Calculated properties

Q: What does DFT-r2SCAN give for Ca3N2 [C2/m]?
A: The computed VBM–CBM gap is 1.92 eV.
When Ca3N2 (α, anti-bixbyite, Ia-3) is measured, the band gap is 1.55 eV.

Q: What does DD-RSH-CAM give for AlGaInP3 [P3m1] (+0.5% biaxial strain in the (0001) plane)?
A: The computed VBM–CBM gap is 1.93 eV.